| Compound | Space group | Theory | Remark | Result |
|---|---|---|---|---|
| Sr6IrRhC6P4N2 | Pm | r²SCAN+rVV10 | doubtful: the gap is so narrow that the bands may be inverted | hole effective mass m_h* harmonically averaged over directions 0.870 m₀ |
| Zn₃Pd₂PtZr₃ | P6̄2m | DFT-PBEsol | without LO-TO splitting | highest-frequency Γ mode without LO–TO splitting 210 1/cm |